Calculated properties

Formula  Space group  Method  Volume [Å³ per atom]
K2NaAgTe2  P-4m2  DFT-r2SCAN  32.2